formula; symmetry; system; theory; remark; result
Co; Fm-3m; under (111)[-1-12] shear, all other stress components relaxed; DFT-PBEsol; -; "strain energy (at 1.4% shear strain) 0.6 meV/atom; strain energy (at 3.5% shear strain) 3.8 meV/atom; strain energy (at 7% shear strain) 15.3 meV/atom; strain energy (at 10.5% shear strain) 34.5 meV/atom; strain energy (at 14% shear strain) 62.0 meV/atom"
gas-phase ligand-exchange reaction TaI5 + GeH4 → TaHI4 + GeH3I; -; -; transition-state theory with Eckart tunneling on PBE0-D3(BJ)//ωB97X-D3(BJ); not checked against measurements; "log10 of the rate constant in cm³ molecule⁻¹ s⁻¹ (100 °C, high-pressure limit) -22.8; log10 of the rate constant in cm³ molecule⁻¹ s⁻¹ (200 °C, high-pressure limit) -20.8; log10 of the rate constant in cm³ molecule⁻¹ s⁻¹ (300 °C, high-pressure limit) -19.5; log10 of the rate constant in cm³ molecule⁻¹ s⁻¹ (400 °C, high-pressure limit) -18.5"
free-standing (001) slab of polar orthorhombic (Pca21) ZrO2 with 6 cation layers; -; c as the polar axis, (1×2) cell, adsorbates: 2 OH⁻ (positive face) and 2 H⁺ (negative face), defects per 53 Å² cell: 2 Y_Zr and 1 V_O, dopant site: outermost cation layer at the positive polar face; PBEsol on r2SCAN+rVV10 geometries; "not checked against measurements; includes a lasting rearrangement of the host"; solution energy (taking up bixbyite Y2O3 and giving off monoclinic ZrO2) -0.209 eV per Y
Mo(110), with half a layer of O in threefold hollows (2×1); -; "surface Mo atom (bonded to O and 10 Mo, and to N of the adsorbate; 0.9 Å below the adsorbate-free surface's top heavy atom) beside intact adsorbed Hf(NEtMe)4, coverage 0.55 per nm²"; r2SCAN on r2SCAN+rVV10 geometries; at best metastable, as a reacted form is lower; "Bader charge of Mo (ground state) 0.56 e; Bader charge of Mo (with the core hole, counting its charge) 0.12 e"
CoSi; P2_13; unsupported 3.07-nm-thick nanosheet with (100) faces, made, at 300 K, transport along the less conducting in-plane <100> axis, 56 atomic layers thick, two Co/Si surfaces each cut 1.32 Å above the adjacent Co/Si layer; RPBE on rescaled r2SCAN geometries; "not checked against measurements; functionals differ widely on its moments; very sensitive to the Fermi level"; "ballistic conductance per width (Fermi level shifted by -0.2 eV) 10.9 G₀/nm; ballistic conductance per width (Fermi level shifted by -0.1 eV) 7.55 G₀/nm; ballistic conductance per width (Fermi level shifted by +0.1 eV) 5.44 G₀/nm; ballistic conductance per width (Fermi level shifted by +0.2 eV) 6.06 G₀/nm"
β-Ga2O3; C2/m; Ga self-interstitial adjacent to Ca replacing Ga, charge +1, spin 1/2, on the Ga site with 6 O at a mean 2.00 Å, about C1 symmetry, nucleus: Ga with 4 O at 1.86 to 1.93 Å and 1 Ga at 2.47 Å, part of the defect, 2.47 Å from the atom with the most spin; DD-PBE0 on HSE06 geometries; "this charge is never the stable one; the isotropic part lacks core polarization"; "isotropic ⁶⁹Ga hyperfine coupling a 1040 MHz; axial ⁶⁹Ga hyperfine coupling b (A∥ = a + 2b) 50.9 MHz"
aminated monoclinic HfO2(001), with 3.8 bridging NH2 and 3.8 bridging OH per nm²; -; "C atom (in C7H5CoO2; bonded to O and Co, and to N of the surface) of reacted CoCp(CO)2 (turned into C7H7CoNO2 (with NH2 from the slab, on Hf)), coverage 0.95 per nm²"; PBEsol ΔSCF on r2SCAN+rVV10 geometries; "its lab check passed, but had no case like this; the surface is metastable, as it has a lower form; other products may be lower; less sure, as electrons probably drifted into a level that the hole pulls down"; core-level C 1s binding energy (from the vacuum level of the adsorbate-free surface, calibrated to one measured line) 291.55 eV
GaP; -; antisite P on the Ga sublattice, charge -1, spin 1/2, about C3v symmetry, nucleus: Ga with 4 P at 2.35 to 2.37 Å, 3.99 Å from the atom with the most spin, mean of 6 alike; hybrid DFT (HSE06); the isotropic part lacks core polarization; "principal ⁶⁹Ga hyperfine value (smallest in size) -11.8 MHz; principal ⁶⁹Ga hyperfine value (middle in size) -14.2 MHz; principal ⁶⁹Ga hyperfine value (largest in size) -16.2 MHz"
amorphous phase of In-Ga-Zn-O with 1:3:6 cation stoichiometry; -; "O atom (bonded to 1 In and 2 Zn; to 1 In, 1 Ga and 2 Zn without the defect; 3.18 Å from the defect) at interstitial H (charge -1; as H on metal; nearest metals Zn at 1.6 Å, Zn at 1.8 Å, Zn at 2.6 Å, Ga at 2.9 Å and Ga at 3.4 Å)"; LAK on r2SCAN geometries; "such values missed their lab check; a learned potential made the glass; usually not the lowest form at this charge; includes a lasting rearrangement of the glass"; quadrupole coupling C_Q of ¹⁷O -2.64 MHz
clean Al(100) + 3.1 F/nm²; -; recoil ejection of AlF from the surface, single trajectory, E_recoil = 5.907 eV, whole-group kick of AlF (shared ligands counted) outward along the normal, 7 Al-Al + 1 F-Al anchoring bonds, Al depth 3.82 Å below the highest atom, 1.27 nm² cell at 0 K, departing fragment = kicked atoms + attached ligands − anything broken off; r2SCAN molecular dynamics; -; "magnetic moment within the departing fragment's atomic spheres (at 10.33 fs) 0.00 μB; magnetic moment within the departing fragment's atomic spheres (at 21.96 fs) 0.00 μB; magnetic moment within the departing fragment's atomic spheres (at 37.23 fs) 0.00 μB; magnetic moment within the departing fragment's atomic spheres (at 53.97 fs) 0.00 μB; magnetic moment within the departing fragment's atomic spheres (at 76.66 fs) 0.00 μB; magnetic moment within the departing fragment's atomic spheres (at 115.89 fs) 0.00 μB"
the aqueous cleavage of the Y-O bond of YCl2(H2O)-OY(OH)2(H2O) (a cluster model of Y2O3) by HCl; -; 3 further explicit waters, etchant at 1 mol/L, its parts already together, an alternative to the lowest path found, a path on which the metal first binds the new group; LC-ωPBE-D3(BJ)/SMD//B3LYP-D4; "this method missed its lab check; the metal has fewer neighbors than in many solids, so may react far more easily than its film; the metal may hold too few waters; ωB97M-V's barriers on metals are below measured ones; forms with a further bridge, which can be much lower, were left out"; Gibbs energy barrier at 25 °C (largest rise from the reactants or any minimum reached first) 54.0 kJ/mol
Fe_Ga with added H near the a-HfO2/a-InGaZnO4 interface; -; 2.9 Å into the a-InGaZnO4 from interface 1; DFT (r2SCAN); "one site in one model; one charge is only metastable; the glass itself may hold the carrier; not checked against measurements"; transition level above valence band of amorphous InGaZnO4 (+1/0) 2.11 eV
isolated Na adatom on graphene; -; -; r2SCAN+rVV10; this method missed its lab check on metal adatoms; adsorption energy from the free atom (negative if bound) -0.795 eV
InP; -; Rh replacing In, spin state with total moment 2 μB for defect charge 0 and 3 μB for defect charge -1; DD-r2SCAN + one-dimensional multiphonon theory with HSE06 coupling; "the spin is unsure; from an extrapolated curve; other routes probably dominate; such values missed their lab check badly, and real capture can be far faster"; direct multiphonon capture cross-section at 300 K (hole capture at charge -1) 2.6e-21 cm²
otherwise bare Si0.5Ge0.5(001)-2×1 surface, biaxially strained by −2.0% to match the in-plane lattice of Si; -; "reaction CH2* → CH* + H* (decomposition of an adsorbed fragment; the group's H moves to a surface Si atom that is two bonds from its site) bridging the two atoms of one dimer (Si and Si), 2.36 nm² slab cell"; rev-vdW-DF2//r2SCAN+rVV10; "not checked against measurements; one random arrangement of the alloy"; "reaction energy 0.42 eV; reaction energy (to the product, at the best site found) 0.41 eV"
free-standing (111) slab of polar orthorhombic (Pca21) HfO2 with 6 cation layers; -; polar axis c, with 1 × (OH⁻ added on the positive face and H⁺ added on the negative face), doped with 1 Si for Hf per 45 Å² cell, dopants in the middle layers; LDA on r2SCAN+rVV10 geometries; "not checked against measurements; sensitive to the arrangement of H; its sign can depend on which middle layer the dopants took"; change on doping in the vacuum-level step (polarization's positive face minus polarization's negative face) 0.32 eV